Simulation summary

When Ag on Ge's site in rutile GeO2 (P42/mnm) (net spin 1 μB at charge 0 and 2 μB at charge -1) is calculated with HSE06 + one-dimensional multiphonon theory (remark: other routes probably dominate; such values missed their lab check badly, and real capture can be far faster), the direct NMP electron capture cross section, 300 K, charge state 0 is 3.8e-23 cm², the direct NMP electron capture cross section, 150 K, charge state 0 is 3e-23 cm², the direct NMP electron capture cross section, 450 K, charge state 0 is 7.7e-23 cm², the C_n (300 K, direct multiphonon capture, defect charge q = 0 before capture) is 8.6e-16 cm³/s and the local Arrhenius activation energy of the electron-capture cross-section σ_n at about 300 K, trap charge 0 before capture is 0.03 eV.

We ran HSE06 on r2SCAN geometries on an O atom (bonded to 2 Ga and 2 Zn; 3.70 Å from the defect) at an O vacancy (charge +2; the missing O was bonded to 1 Ga and 3 Zn; nearest metals Zn at 2.0 Å, Zn at 2.5 Å, Zn at 2.8 Å, Zn at 2.8 Å and Ga at 3.0 Å) in amorphous indium gallium zinc oxide with an atomic ratio of In:Ga:Zn = 1:3:6 (remark: such values missed their lab check; a learned potential made the glass; includes a lasting rearrangement of the glass) and found that its NQCC C_Q for ¹⁷O is 1.09 MHz.

We ran r2SCAN meta-GGA on the Ga–vacancy complex (Ga_Mg–V_O) in MgO (Fm-3m) (most stable configuration of each charge state) (remark: not checked against measurements) and found that its charge-state +1 relaxation volume, Fermi level pinned to the valence band edge is 1.4 Å^3, its defect relaxation volume in charge state +1 at E_F = E_CBM is 11.2 Å^3, its minimum dE_f/dε over defect orientations for biaxial tensile strain in the (001) plane, q = +1, E_F at the VBM is -60 meV/%, its largest (most positive) strain derivative of the formation energy among defect orientations, (001) biaxial tension, charge state +1, Fermi level at the valence band maximum is -1 meV/%, its strain sensitivity of the defect formation energy under [110] uniaxial tensile stress, signed minimum over orientations (q = +1, Fermi level at VBM) is -28 meV/% and its max. dE_f/dε over orientations (uniaxial stress ∥ [110], tensile ε > 0, q = +1, E_F = E_VBM) is -1 meV/%.

When the dissociation of adsorbed (CH3)3CNH2 into adsorbed (CH3)3CNH and H on O-precovered Mo(110) (10.7 O atoms per nm²) (1.12 nm² of surface per periodic cell) is calculated with harmonic transition-state theory on rev-vdW-DF2 (remark: this method missed its lab check on clean surfaces' barriers; the layer has a lower arrangement that the search missed; the barrier may be too high, as the path starts above the reactants' lowest state; the layer rearranges into a higher form than its reference, and a lower one may exist; may be too fast, as any rise to the separated fragments isn't counted), the log10(k_f/s⁻¹) at 200 °C is 0.3, the log10(k_f/s⁻¹) at 300 °C is 2.5 and the log10(k_f/s⁻¹) at 400 °C is 4.1.

We ran RPBE on ZrN (Fm-3m) (in biaxial tension in (100), equal strains in the plane, free along its normal) (remark: not checked against measurements; in r2SCAN an instability sets in before the peak) and found that its theoretical strength σ_th under biaxial loading (first maximum of true stress vs. strain) is 30.3 GPa and its engineering strain at the ideal biaxial strength is 14 %.

When Rh replacing Li (Rh_Li) in trigonal NbLiO3 is calculated with DD-RSH-CAM (remark: this charge state isn't settled), the closest rhodium–oxygen distance, charge state +6 is 1.90 angstrom, the off-center distance of the Rh dopant, charge state +6 is 0.29 angstrom, the closest rhodium–oxygen distance, charge state +3 is 1.93 angstrom, the off-center distance of the Rh dopant, charge state +3 is 0.25 angstrom, the closest rhodium–oxygen distance, charge state +2 is 1.99 angstrom and the off-center distance of the Rh dopant, charge state +2 is 0.28 angstrom.

We ran r2SCAN molecular dynamics on the recoil ejection of NH3 from the surface of non-crystalline Si3N4 with NH2 and NH, rearranged, then with added HCl at an areal density of 3.4 nm⁻² (outward momentum normal to the surface imparted to the entire NH3 moiety, attached via 1 N–Si bond with its N lying 2.00 Å beneath the topmost atom, 1.16 nm² simulation cell, 0 K) (remark: not checked against measurements; may be off, as the trajectory didn't conserve energy well; a learned potential made the glass) and found that its estimated residual outward kinetic energy of NH3 after escape, for a recoil energy of 4.206 eV is 0.02 eV.

We ran PBEsol on HSE06 geometries on As replacing O (As_O) in bixbyite In2O3 (Ia-3) (charge +2, spin 1/2, about C1 symmetry, nucleus: As with 1 O at 1.79 Å and 3 In at 2.43 to 2.76 Å, part of the defect and with the most spin) (remark: this charge is never the stable one; the isotropic part lacks core polarization; in a test radical the isotropic part was over 25% off the all-electron value) and found that its ⁷⁵As isotropic hyperfine coupling constant a_iso is -20.6 MHz and its axial component T of the As-75 hyperfine tensor (A∥ = a_iso + 2T) is 195 MHz.

When the Be–Mg complex (Be_Ga–Mg_Ga) in alpha-GaN (spin magnetic moments of 0 and 1 μB in charge states 0 and -1, respectively) is calculated with HISS (remark: one charge is never the lowest (negative U); the spin is unsure; one vibration describes it poorly; such values missed their lab check), the effective vibrational quantum ħΩ at charge 0 along the generalized coordinate Q between charge states 0 and -1 is 58 meV and the effective vibrational quantum ħΩ at charge -1 along the generalized coordinate Q between charge states 0 and -1 is 57 meV.

We ran RPBE//r2SCAN+rVV10 on the reaction O-H* + HfCl4 → O-HfCl3* + HCl (first ligand exchange) on hydroxylated monoclinic HfO2(-111), with 2.3 terminal OH and 2.3 bridging OH per nm² (1.31 nm² cell) (remark: r2SCAN+rVV10 missed its lab check on barriers) and found that its overall reaction barrier, maximum energy rise from any state to a subsequent state, including product desorption is 0.94 eV.

When substitutional Zn on the Pt site at the 1/2⟨110⟩ edge dislocation in Pt (Fm-3m) (Burgers vector b = 1/2⟨110⟩, ξ = ⟨112⟩, glide on (111), linear defect density of 1 per 9.6 Å) is calculated with DFT (PBEsol) (remark: the same calculation in r2SCAN missed its lab check in other metals), the defect–dislocation binding energy, positive for attraction is 0.04 eV.

When Os replacing Si (Os_Si) in alpha-quartz SiO2 (charge -1, spin 3/2, about C2 symmetry, nucleus: Si with 4 O at 1.60 to 1.63 Å, 3.01 Å from the atom with the most spin, mean of 2 alike) is calculated with HSE06 hybrid DFT (remark: the isotropic part lacks core polarization), the ²⁹Si HFC A_xx (principal value of smallest magnitude) is -2.32 MHz, the ²⁹Si hyperfine parameter A_2 (principal values ordered by magnitude) is -2.99 MHz and the largest-magnitude principal value of the ²⁹Si hyperfine tensor is -4.96 MHz.

When substitutional N_Si near the interface of Si3N4 with an Si(001) substrate (in the silicon, 4.3 Å away from interface 1) is calculated with TASK (remark: one site in one model; the same calculation in HSE06 missed its lab check), the (+1/-1) charge transition level above the Si VBM is 0.73 eV.

When a C atom (bonded to H and 2 C; C-C 1.38 to 1.39 Å; one of 2 alike) of intact adsorbed pyridine on AlN(10-10) (clean surface) (adsorbed at an areal density of 1.08/nm²) is calculated with r2SCAN ΔSCF on r2SCAN+rVV10 geometries (remark: not checked against measurements; less sure, as electrons probably drifted into a level that the hole pulls down), the core-level C 1s binding-energy shift (relative to C bonded to H and 2 C in gaseous pyridine, the lower in binding energy of 2 such) is 0.22 eV, the initial-state part of the C 1s shift (relative to C bonded to H and 2 C in gaseous pyridine, the lower in binding energy of 2 such) is 1.50 eV and the final-state (screening) part of the C 1s shift (relative to C bonded to H and 2 C in gaseous pyridine, the lower in binding energy of 2 such) is -1.28 eV.

We ran DD-PBE0 on HSE06 geometries on the Ge–N complex (Ge_La–N_O) in hexagonal La2O3 (charge +3, spin 1/2, on the O site with 4 La at a mean 2.39 Å, about C1 symmetry, nucleus: La with 7 O at 2.32 to 2.85 Å and 1 N at 2.86 Å, 2.86 Å from the atom with the most spin) and found that its Voronoi spin population of the atom is 0.004 electrons.

When a single F atom inserted into amorphous Ru72B28 (in one cell, at the most stable site, with nearby atoms Ru 2.18, Ru 2.23, Ru 2.27, B 2.44, Ru 2.70, Ru 2.74, Ru 2.75 Å away, without zero-point energy) is calculated with PBEsol on rescaled r2SCAN geometries (remark: not checked against measurements; a site's energy may be too low, if the glass itself settled; a most stable site has a host atom moved to another place, and a lower one may have been missed; a learned potential made the glass), the ΔE_sol per atom from F2(g) at the lowest-energy site is -0.56 eV.